formula  system  method  remark  H binding energy relative to interstitial H 5.2 Å into a-Al2O3, positive if bound, E_F at the VBM of a-InGaZnO4 [eV]  E_b(H) referenced to H interstitial 5.2 Å inside a-Al2O3, bound > 0, E_F = E_C of a-InGaZnO4 [eV]
an O vacancy with added H near the interface of amorphous Al2O3 on amorphous InGaZnO4  2.0 Å into the amorphous Al2O3 from interface 1  r2SCAN  one site in one model; a lower structure may be missing; the passivant doesn't stay bonded at the defect; includes a wider rearrangement of the stack; its depth differs with its charge; not checked against measurements  1.56  1.56